Calculated properties

According to DFT-PBEsol, CdMgSSe (P3m1) has a formation energy per atom of -0.9 eV per atom.

According to DFT-PBEsol, Co2CuAl (Fm-3m) has a DOS within ~0.2 eV of EF of 1.157 states/eV per atom, an average Fermi velocity of 2.137 10⁵ m/s, a near-EF spin polarization of -74.21 %, an isotropic shear modulus μ (Hill approximation) of 87.48 GPa, a Young's modulus E in the Hill approximation of 228.9 GPa and an elastic stiffness constant C11 of 243.6 GPa.